First-principles data

ZnPd<sub>9</sub>Zr<sub>2</sub> (P4/mmm), Sc atom occupying a Zr lattice site (Sc<sub>Zr</sub>), sublattice concentration 1/4 by r²SCAN+SOC -> electronic DOS in a window of about ±0.4 eV centered on the Fermi energy 0.526 states/eV per atom
CsK2CdF5 (Immm) by PET-MAD-S 1.6 (machine-learned potential) -> bulk modulus B 39 GPa
LaPO<sub>4</sub> (P2<sub>1</sub>/c), neutral La vacancy (V<sub>La</sub>), 24-atom supercell, referenced to the pure elements by r2SCAN -> E<sub>f</sub> 16.21 eV
MnS<sub>2</sub>, freestanding sheet by r2SCAN -> highest spin magnetic moment among all atomic sites 3.123 μB
LaYAl2 (P4/mmm) by r2SCAN -> electronic DOS in a window of about ±0.4 eV centered on the Fermi energy 0.452 states/eV per atom
Ga<sub>5</sub>InAs<sub>4</sub>Sb<sub>2</sub> (P3m1) by LDA -> theoretical highest occupied to lowest unoccupied eigenvalue gap 0.000 eV
Sn2SiGe5C2 (Cm) by PET-OMAD-S (machine-learned potential) -> E<sub>f</sub> 0.44 eV atom⁻¹
AgRh<sub>4</sub>La<sub>2</sub>As<sub>3</sub> (P-4m2) by r2SCAN -> unit cell dimension a 4.210 Å, unit cell dimension c 10.60 Å
FeBaO<sub>6</sub>I (P312), neutral O vacancy (V<sub>O</sub>), 27 atoms per supercell by HSE06 (remark: not the ground state) -> theoretical max. energy gap near E<sub>F</sub> 2.716 eV, theoretical highest occupied to lowest unoccupied eigenvalue gap 2.716 eV, total magnetic moment per cell 15 μB, highest spin magnetic moment among all atomic sites 4.134 μB
NiRh<sub>3</sub>Ca<sub>2</sub> (R-3m) by r2SCAN -> electronic DOS in a window of about ±0.4 eV centered on the Fermi energy 0.858 states/eV per atom
SnSi<sub>4</sub>C (Cm), neutral Sn vacancy (V<sub>Sn</sub>) (next to 4 Si), 36 atoms per supercell by MS2 -> electronic DOS in a window of about ±0.4 eV centered on the Fermi energy 0.208 states/eV per atom
Ti2RuZn (P4/mmm) by WC -> electronic DOS in a window of about ±0.4 eV centered on the Fermi energy 0.578 states/eV per atom
PtNi<sub>3</sub>Fe<sub>3</sub> (I4mm) by r2SCAN -> atomic volume 11.9 Å³/atom
Mg5Pd6Sn (P2/m), (001) surface, 13.2 Å film by r²SCAN+rVV10 -> vacuum work function 4.24 eV
Zn<sub>3</sub>Ni<sub>2</sub>Pd<sub>2</sub>(001) surface (R-3m), thickness t = 12.0 Å by HSE06 -> electronic DOS in a window of about ±0.2 eV centered on the Fermi energy 0.374 states/eV per atom
GaPt<sub>3</sub>, (101)-oriented film, ≈9 Å thick, Pt → Co substitution at the outermost Pt sites by PBEsol -> ⟨d<sub>NN</sub>⟩ 2.511 Å, height difference Δz between the highest and lowest atoms 6.738 Å, nearest-neighbour distance from a substitution site to the rest of the slab 2.525 Å
AlMg<sub>3</sub>Sr<sub>4</sub>(110) surface (P4/mmm), thickness t = 5.7 Å by SevenNet-0 (machine-learned potential) -> surface energy 0.20 J m-2
AgRh<sub>4</sub>La<sub>2</sub>Sb<sub>3</sub> (P-4m2) by r2SCAN -> electronic DOS in a window of about ±0.4 eV centered on the Fermi energy 0.580 states/eV per atom
In<sub>3</sub>FeSc<sub>3</sub>Ge<sub>2</sub> (P31m), neutral Sc-on-Ge antisite defect (Sc<sub>Ge</sub>), 27 atoms per supercell by LDA -> electronic DOS in a window of about ±0.4 eV centered on the Fermi energy 0.781 states/eV per atom
Na<sub>4</sub>RbI<sub>5</sub>(010) surface (C2/m), thickness t = 6.9 Å by HSE03 -> theoretical band-gap energy 3.67 eV
CuP3O8 (C2/m) by HSE06 -> theoretical band-gap energy 4.43 eV
HfZrTi6Ge4 (Amm2) by PET-OMAD-S (machine-learned potential) -> G<sub>H</sub> 56.84 GPa, isotropic Young's modulus in the Voigt–Reuss–Hill (VRH) scheme 147.9 GPa, maximum zone-centre phonon frequency ω<sub>max</sub> of the modelled cell 320.7 cm^-1, ΔE<sub>mix</sub> vs. I4mm ZrTi<sub>3</sub>Ge<sub>2</sub> and I4mm HfTi<sub>3</sub>Ge<sub>2</sub> 0.083 meV atom⁻¹, isotropic Poisson ratio (VRH) 0.301, polycrystalline longitudinal sound velocity 5.326 km/s
Hf<sub>3</sub>Se<sub>4</sub>Te<sub>2</sub> (C2/m), neutral Hf vacancy (V<sub>Hf</sub>) (next to 3 Se and 3 Te), 27 atoms per supercell by HISS -> theoretical max. energy gap near E<sub>F</sub> 1.433 eV, theoretical highest occupied to lowest unoccupied eigenvalue gap 1.433 eV
ZrTi2SiO8 (Cmmm), neutral O vacancy (next to 1 Si and 2 Ti), 48-atom cell by EV93 (remark: doubtful: the moment doesn't fit the electron count, so bands are partly filled on this k-mesh) -> total magnetic moment per cell 1.069 μB, highest spin magnetic moment among all atomic sites 0.252 μB